| crystal | symmetry | functional | cohesive energy (E_coh) [eV atom⁻¹] | expt. |
|---|---|---|---|---|
| CaSe | P63/mmc | AFQMC | 4.434 | CaSe (Fm-3m): cohesive energy = 185 kcal/mol |